According to HSE06, a H_i-Sc_Hf pair in baddeleyite-type HfO2 (charge +1, spin 1/2, about C1 symmetry, nucleus: O with 2 Hf at 2.15 to 2.19 Å and 1 Sc at 2.27 Å, with the most spin) has an isotropic ¹⁷O hyperfine constant A_iso of -45.3 MHz, a ¹⁷O anisotropic hfi parameter (A∥ − a)/2 of -120 MHz, an eQV_zz/h at the ¹⁷O nucleus of -14.1 MHz, a ηQ of 0.22, a net unpaired spin inside the atomic Voronoi polyhedron of 0.806 electrons and a site-projected net spin of s character (PAW sphere) of 0.012 electrons.